First-principles data

Br6NaScTl2 (#225); HSE06; computed band gap 4.34 eV